Calculated properties

crystal	space group	system	functional	remark	transverse orbital magnetoresistance Δρ/ρ (averaged over three axes, with field times mean free path at 100 T nm) [%]	transverse orbital magnetoresistance Δρ/ρ (averaged over three axes, with field times mean free path at 1000 T nm) [%]	longitudinal orbital magnetoresistance Δρ/ρ (averaged over three axes, with field times mean free path at 100 T nm) [%]	longitudinal orbital magnetoresistance Δρ/ρ (averaged over three axes, with field times mean free path at 1000 T nm) [%]
Ni2GeP	Pbcm	r2SCAN structure, axes c < b < a	r2SCAN + Boltzmann transport with a constant mean free path	not checked against measurements	4.6	82	2.5	31
NaCl-type lanthanum monotelluride	-	r2SCAN structure	r2SCAN + SOC + Boltzmann transport with a constant mean free path	not checked against measurements; without dispersion, so weakly bound layers or chains may lie too far apart	0.46	10	0.24	1.9
D019 lanthanum trialuminide	-	r2SCAN structure	r2SCAN + SOC + Boltzmann transport with a constant mean free path	not checked against measurements	3.2	72	1.4	28
C15 CsBi2	-	r2SCAN structure	r2SCAN + SOC + Boltzmann transport with a constant mean free path	not checked against measurements; without dispersion, so weakly bound layers or chains may lie too far apart	1.4	49	1.5	45
HfBe2	P6/mmm	r2SCAN structure	PBEsol + Boltzmann transport with a constant mean free path	not checked against measurements; the lattice has imaginary phonons at 295 K in one or more functionals	0.27	12	0.11	4.1
LaAuCd	P-62m	r2SCAN structure	LAK + Boltzmann transport with a constant mean free path	not checked against measurements	2.0	55	0.91	17
2H-calcium digermanide	-	r2SCAN structure	r2SCAN + Boltzmann transport with a constant mean free path	not checked against measurements	2.3	120	0.69	16
Heusler AgAuZn2	-	r2SCAN structure	r2SCAN + SOC + Boltzmann transport with a constant mean free path	not checked against measurements	0.44	18	0.22	9.4
PtPb	P6_3/mmc	r2SCAN structure	LAK + Boltzmann transport with a constant mean free path	not checked against measurements	0.82	27	0.45	14
NaSn5	P-42_1m	r2SCAN structure	PBEsol + Boltzmann transport with a constant mean free path	not checked against measurements	3.2	100	1.1	14
PtCd	P4/mmm	r2SCAN structure	r2SCAN + SOC + Boltzmann transport with a constant mean free path	not checked against measurements	0.41	17	0.061	1.7
A15 Mo3Ga	Pm-3n	r2SCAN structure	LAK + Boltzmann transport with a constant mean free path	not checked against measurements	1.4	31	0.22	2.6
LiMgPdSn	F-43m	r2SCAN structure	r2SCAN + SOC + Boltzmann transport with a constant mean free path	not checked against measurements	0.51	20	0.42	17
B2 YRh	Pm-3m	r2SCAN structure	HSE06 + Boltzmann transport with a constant mean free path	not checked against measurements	3.4	64	0.31	4.0
Li2Pt	P6/mmm	r2SCAN structure	r2SCAN + SOC + Boltzmann transport with a constant mean free path	not checked against measurements; the lattice has imaginary phonons at 295 K in one or more functionals	0.29	17	0.13	7.7
MgNi6Si6	P6/mmm	r2SCAN structure	r2SCAN + Boltzmann transport with a constant mean free path	not checked against measurements	2.1	50	1.1	20